Calculated properties

According to r2SCAN, Al2MgN4Pb3SnZr8 (space group P3m1) has a crystallographic density D_x of 7.46 g cm⁻³, an E_hull (compound itself excluded from the hull) of 94 meV atom⁻¹, a cohesive energy of 5.47 eV/atom and an electronic density of states at the Fermi level N(E_F) of 0.39 per eV per atom.